At the r2SCAN+rVV10 level, Sr4YAlO6Cl2 [Pmma] shows a magnetic moment of 0.00 μB per atom.

At the HSE06 level, LuO6Y3 [R-3, rhombohedral] shows a magnetic moment of 0.00 μB per atom.

According to r²SCAN, LiCu5As2Se8 [P-4] has a magnetic moment of 0.00 μB per atom.

According to r2SCAN+rVV10, As12Hg13In4Se36 [C2, monoclinic] has a magnetic moment of 0.00 μB per atom.

At the r²SCAN level, LiTi2O2N [P63/mmc] shows a magnetic moment of 0.00 μB per atom.

According to r2SCAN+rVV10, KMgO6SbSn [P-3, trigonal] has a magnetic moment of 0.00 μB per atom.

At the r²SCAN level, Al4Na2TaTi [P4/mmm, tetragonal] shows a magnetic moment of 0.00 μB per atom.

At the HSE06 level, ordered Mg0.875Cd0.125O [P4/mmm, tetragonal] shows a magnetic moment of 0.00 μB per atom.

At the r2SCAN+rVV10 level, LaO4Y2 [R-3m, rhombohedral] (remark: the magnetic order is undecided) shows a magnetic moment of 0.06 μB per atom.

At the r²SCAN level, Cu2SSe2Si [Cc, monoclinic] shows a magnetic moment of 0.00 μB per atom.

According to r²SCAN, O13Ru3Sr3 [P-1, triclinic] (remark: the magnetic order is undecided) has a magnetic moment of 0.08 μB per atom.

According to r²SCAN, CaNiSb [F-43m, cubic] has a magnetic moment of 0.00 μB per atom.

At the r2SCAN+rVV10 level, MgHf(BO3)2 [R-3] shows a magnetic moment of 0.00 μB per atom.

According to PBE0, CaLuO4Sc [Pnma, orthorhombic] has a magnetic moment of 0.00 μB per atom.

At the r²SCAN level, KLaNb4O12 [Pmn2_1, orthorhombic] shows a magnetic moment of 0.00 μB per atom.

At the r²SCAN level, CScZr [Imma, orthorhombic] shows a magnetic moment of 0.00 μB per atom.

At the r2SCAN+rVV10 level, Cs5Pd7Sc5Te19 [P3m1] shows a magnetic moment of 0.00 μB per atom.

According to r²SCAN, Mg2S4Th [Pnma, orthorhombic] has a magnetic moment of 0.00 μB per atom.

At the r²SCAN level, Ni3Ta7O20 [P-1] (remark: the magnetic order is undecided) shows a magnetic moment of 0.07 μB per atom.

At the r²SCAN level, AcPdIn [Pnma] shows a magnetic moment of 0.00 μB per atom.

At the LDA level, RbBaZrNbO6 [F-43m] shows a magnetic moment of 0.00 μB per atom.

According to r²SCAN, Cu2Ta4O11 [P-1] has a magnetic moment of 0.00 μB per atom.

According to r²SCAN, ScPdB3 [Cmcm] has a magnetic moment of 0.00 μB per atom.

According to HSE06, O7Sc2Ti2 [C2/m, monoclinic] has a magnetic moment of 0.00 μB per atom.